First-principles data

Within r2SCAN, the La-vacancy pair (La_{Hf}–V_{O}) in monoclinic hafnium oxide (O site in a shell of 3 Hf, mean radius 2.08 Å, charge states 0 and -1 with net moments of 1 μB and 0 μB respectively) (remark: such barriers missed their lab check, and real ones can be far lower) is found to have a classical electron trapping barrier from configuration-coordinate potential energy curves, defect charge 0 before capture of 0.00 eV and a Marcus barrier height for electron trapping at the defect with charge 0 of 0.01 eV.